First-principles data

orthorhombic CaCuO2 (#63)
functional: an independent-particle absorption spectrum (r²SCAN+U+rVV10)
maximum theoretical power conversion efficiency (PCE) of a solar absorber layer 30 nm thick: 13.5 %